DFT results

With r²SCAN, we obtain for ThOs4Sb12 (Im-3) a bulk modulus of 114 GPa.